{"formula": "the reactant complex of the gas-phase protolysis ReCl5 + H2O2 → Re(OOH)Cl4 + HCl", "case": "triplet", "xc": "ωB97X-D3(BJ)", "Re–Cl distance (bond broken in the reaction) [Å]": 2.34, "Re-Cl Mayer bond order (bond broken by the reaction)": 0.92, "H–O distance (bond broken in the reaction) [Å]": 0.99, "H-O Mayer bond order (bond broken by the reaction)": 0.92, "Re–O separation for the bond created by the reaction [Å]": 2.28, "Mayer bond order of the Re–O bond formed in the reaction": 0.37}